{"compound": "O-decorated Σ9 (114)[1-10] symmetric tilt grain boundary in fcc Cu", "system": "interstitial, 0.92 solute atoms per nm²", "method": "r2SCAN meta-GGA", "remark": "a lower structure may exist", "shortest O-Cu distance [Å]": 2.00, "Bader charge of the O solute [e]": -1.14, "expansion normal to the boundary, relative to the clean one [Å]": 0.09}